DFT results

B2GP-PLYP-D3(BJ)//ωB97X-D3(BJ) predicts that the gas-phase dissociative ionization e⁻ + TaCl3(OtBu) → TaCl2(OtBu)⁺ + Cl + 2 e⁻ (remark: not checked against measurements) has a thermodynamic threshold energy at 0 K of 10.87 eV.

PBE0-D3(BJ)//ωB97X-D3(BJ) gives the gas-phase dissociative ionization e⁻ + AlCl2(NMe2) → AlCl2 + NMe2⁺ + 2 e⁻ (remark: not checked against measurements; a ground state's spin is unsure; the ion is taken intact, though it has a lower isomer) a thermodynamic threshold energy at 0 K of 12.46 eV.